Simulation summary

[B2GP-PLYP-D3(BJ)//ωB97X-D3(BJ)] gaseous TaOBr2⁻, singlet, anion of: dibromooxotantalum: ΔE_elec(triplet − singlet) = 0.23 eV
[r²SCAN-D4//ωB97X-D3(BJ)] gaseous Ta(NMe2)3, name: tris(dimethylamido)tantalum: ΔE_elec(triplet − singlet) = 0.17 eV